* germanium (100) surface (2×1) whose dimers each carry one hydrogen atom and one SH group, with all the groups on the same side of the row, surface S atom (bonded to Ge, and to In of the adsorbate; accepting an H bond from S; 0.1 Å below the adsorbate-free surface's top heavy atom) beside the adsorbed product of the step S-H* + InMe3 → S-InMe2* + CH4, coverage 0.78 per nm²: r2SCAN on r2SCAN+rVV10 geometries (remark: the product may have lower forms) S Bader charge (ground state) -0.87 e, atoms-in-molecules (AIM) charge on S with the core vacancy present and its charge counted -0.55 e